Within r²SCAN, NaMnHfS$_4$ (Cm, No. 8) is found to have a Fermi-level density of states of 0.18 per eV per atom.